| Crystal | Symmetry | Theory | Average volume per atom [A^3/atom] |
|---|---|---|---|
| Pb2SnTiO6 | Amm2, no. 38 | PBE | 13.8 |
| Re3Fe3Pt2 | Amm2, no. 38 | PET-OMat-S (machine-learned potential) | 13.7 |
| CuBi2AlSe5 | P3m1, no. 156 | PBE+D3(BJ) | 23.8 |
| Ba3S2Se | P-6m2 | PET-MAD-S 1.6 (machine-learned potential) | 34.1 |